Simulation summary

Calculations on Nb2Ni2Zn3 in C2/m, #12 (+2% [010] uniaxial strain, lateral dimensions fixed) with GGA-PBEsol yield a density of states within about 0.2 eV of the Fermi level of 0.649 states/eV per atom, an energy relative to the unstrained cell of 3.524 meV/atom and a uniaxial stress, positive in tension of 4.621 GPa. With LDA, we obtain for PtNiCuAl in Pmmm a density of states within about 0.2 eV of the Fermi level of 0.245 states/eV per atom and a mean Fermi velocity of 4.761 10⁵ m/s. Calculations on Al3B2N3As2 in R3m with GGA-PBEsol yield a density of states within about 0.2 eV of the Fermi level of 0.121 states/eV per atom. Calculations on YPd2Al in P63/mmc, #194 (biaxially strained by +2% in the (0001) plane) with r²SCAN yield a density of states within about 0.2 eV of the Fermi level of 0.544 states/eV per atom and a mean in-plane stress, positive in tension of 3.700 GPa. Calculations on Pt3Co5Pd2 in P3m1, #156 with TPSS yield a density of states within about 0.2 eV of the Fermi level of 1.041 states/eV per atom, a spin polarisation near the Fermi level of -66.03 % and a largest spin moment on one atom of 2.059 μB. With r²SCAN, we obtain for LaMnTiSn2 in I-4m2, #119 (remark: doubtful) a density of states within about 0.2 eV of the Fermi level of 0.735 states/eV per atom, a spin polarisation near the Fermi level of -25.99 % and a largest spin moment on one atom of 3.870 μB. With r²SCAN, we obtain for Ag2CuAlTe4 in I-4, #82 (in the unit cell of Ag2CuAlSe4) a density of states within about 0.2 eV of the Fermi level of 0.522 states/eV per atom. Calculations on CoPd2Ni6 in C2/m, #12 with WC yield a density of states within about 0.2 eV of the Fermi level of 1.383 states/eV per atom, a spin polarisation near the Fermi level of -77.82 % and a largest spin moment on one atom of 1.882 μB. Calculations on TiTaNbN3 in P3m1, #156 (at 9 gigapascals) with r²SCAN yield a density of states within about 0.2 eV of the Fermi level of 0.413 states/eV per atom. Calculations on CdWN2 in P63/mmc, #194 with HSE yield a density of states within about 0.2 eV of the Fermi level of 0.054 states/eV per atom, a shear modulus (Hill average) of 100.1 GPa, a Young's modulus (Hill average) of 264.3 GPa, an elastic constant C11 of 505.9 GPa, an elastic constant C12 of 188.2 GPa and an elastic constant C13 of 120.2 GPa. With LAK, we obtain for ordered Hf0.2Ti0.8N in Immm, #71 (uniaxial [010] strain of +1%) a density of states within about 0.2 eV of the Fermi level of 0.398 states/eV per atom. With LDA, we obtain for WIrO4 in Cmmm, #65 (biaxially strained by -1% in the (100) plane) a density of states within about 0.2 eV of the Fermi level of 0.255 states/eV per atom, an energy relative to the unstrained cell of 4.645 meV/atom and a mean in-plane stress, positive in tension of -7.289 GPa. Calculations on ZrPdCuIn in F-43m, #216 (in the unit cell of TiPdCuIn) with LDA (VWN) yield a density of states within about 0.2 eV of the Fermi level of 0.366 states/eV per atom and a mean Fermi velocity of 4.726 10⁵ m/s. With optB86b-vdW, we obtain for V6CrFe in Cmmm, #65 (at 5 gigapascals) a density of states within about 0.2 eV of the Fermi level of 1.099 states/eV per atom. Calculations on VCo3Ni2 in C2/m, #12 with N12 yield a density of states within about 0.2 eV of the Fermi level of 1.294 states/eV per atom, a spin polarisation near the Fermi level of -34.97 % and a largest spin moment on one atom of 0.940 μB. Calculations on L12 Cu3Ag with SCAN yield a density of states within about 0.2 eV of the Fermi level of 0.326 states/eV per atom and a mean Fermi velocity of 9.261 10⁵ m/s.